First-principles data

Crystal & System & Theory & Remark & Quadrupole coupling C_Q of ¹⁷O [MHz] & Field-gradient asymmetry η \\
\hline
InGaZnO4 (amorphous) & O atom (bonded to 1 In and 2 Ga; 2.90 Å from the defect) at an O vacancy holding one H (charge +1; as H on metal; the missing O was bonded to 3 In and 1 Ga; nearest metals In at 2.2 Å, Ga at 2.3 Å, In at 2.3 Å, In at 2.7 Å and Ga at 3.6 Å) & r²SCAN & such values missed their lab check; a learned potential made the glass & 5.15 & 0.39 \\